Calculated properties

Y4Sc2InGaN8 (Cm) (-2.4% isotropic strain within the (001) plane) was studied in PBEsol, where its electron band mass equals 0.28 mₑ.